Within r2SCAN meta-GGA, a Ga atom (bonded to 4 O; 2.91 Å from the defect) at interstitial H (charge -1; as H on metal; nearest metals Zn at 1.6 Å, Ga at 1.8 Å, Ga at 2.4 Å, Ga at 2.8 Å and Ga at 2.9 Å) in amorphous phase of In-Ga-Zn-O with 1:4:1 cation stoichiometry (remark: not checked against measurements; a learned potential made the glass; usually not the lowest form at this charge; includes a lasting rearrangement of the glass; without the cell's charged background, about 0.2 eV higher per unit of positive charge; with the core hole its sign may differ) is found to have an initial-state Ga 1s binding-energy shift (relative to its element's mean in the defect-free film) of 0.46 eV and an initial-state Ga 1s binding-energy shift (relative to the same atom without the defect) of 0.10 eV. A Mg–vacancy defect pair (Mg_B–V_N) in h-boron nitride (space group P63/mmc) (at the measured lattice, charge +1, spin 1/2, about Cs symmetry, nucleus: N with 2 B at 1.42 Å and 1 Mg at 1.98 Å, with the most spin, mean of 2 alike) was studied in r2SCAN on HSE06 geometries (remark: in a test radical the isotropic part was over 25% off the all-electron value), where its isotropic ¹⁴N hyperfine coupling a equals 49.2 MHz and its axial ¹⁴N hyperfine coupling b (A∥ = a + 2b) equals 20.5 MHz.